Simulation summary

RPBE//rev-vdW-DF2 predicts that the reaction CH3CNHCH* → CH3CNHC* + H* on Ru(10-15) has an intrinsic activation energy of the surface step, from the adsorbed reactant of 0.34 eV.

r²SCAN predicts that a Ta substitutional on Be (TaBe) in alpha-beryllium oxide has a closest tantalum–oxygen distance, charge state -1 of 2.01 Å, a tantalum displacement from the lattice site in the -1 charge state of 0.54 Å, a closest tantalum–oxygen distance, charge state -3 of 2.00 Å, a tantalum displacement from the lattice site in the -3 charge state of 0.43 Å, a closest tantalum–oxygen distance, charge state -4 of 2.01 Å and a tantalum displacement from the lattice site in the -4 charge state of 0.47 Å.

r²SCAN predicts that interstitial B in CuAl2 (I4/mcm) (most stable site, B next to 5 Al and 2 Cu) (remark: rough, from a coarse k-mesh) has a defect relaxation volume of 8.0 Å3.

PBEsol ΔSCF on r²SCAN+rVV10 geometries predicts that a C atom (in C2H6Si; bonded to 3 H and Si) of the adsorbed product of the step SiMe3* → SiMe2* + Me* (earlier: SiMe3(NMe2) dissociates at its bond to NMe2) on bare W(110) (coverage 0.88 per nm²) (remark: not checked against measurements; the product may have lower forms) has a C 1s core-electron binding energy shift (ΔCEBE) from C with 3 H and one Si as bonded neighbours in an isolated DMATMS molecule, adsorbate-free work function added of -0.88 eV.

RPBE//rev-vdW-DF2 gives the reaction MoOI3* → MoOI2* + I* on Mo(321) (remark: a pose with a barely broken bond is lower; the barrier may be too low, as DFT didn't follow the whole path) an intrinsic activation energy of the surface step, from the adsorbed reactant of 0.03 eV.

ωB97M-V//ωB97X-D3(BJ) predicts that gaseous MnMe(CO)4 (name: tetracarbonyl(methyl)manganese) (remark: not checked against measurements; far from the other functionals; a ground state's spin is unsure) has an adiabatic ionisation energy of 7.57 eV.

harmonic transition-state theory on r²SCAN+rVV10//rev-vdW-DF2 predicts that the reaction CH3NH* → CH3N* + H* on Al/Rh-terminated RhAl(110) (remark: the same calculation in rev-vdW-DF2 missed its lab check on barriers) has a log10 of the rate constant of the forward reaction in s⁻¹ at 200 °C of 5.8, a log10 of the rate constant of the forward reaction in s⁻¹ at 300 °C of 7.1, a log10 of the rate constant of the forward reaction in s⁻¹ at 400 °C of 8.1 and a log10 k_b (s⁻¹ per site, unit coverages) at 300 °C of 3.2.

r²SCAN+rVV10//rev-vdW-DF2 predicts that the reaction AlH(acac)* → Al(acac)* + H* on Ir(111) (acac: acetylacetonate) (remark: the same calculation in rev-vdW-DF2 missed its lab check; a stray imaginary mode, so a lower structure may lie near; no saddle was found on the path) has a maximum energy along the proposed reaction path, relative to the adsorbed reactant of 0.21 eV.